Simulation summary

We ran r2SCAN+rVV10 on antipolar orthorhombic (Pbca) ZrO2 doped with 6.25 cat.% Ag, charge-compensated by oxygen vacancies on 4.69% of the O sites (zero pressure, one Zr30Ag2O61 SQS) (remark: not checked against measurements) and found that its energy relative to the monoclinic phase is 18.1 meV per formula unit.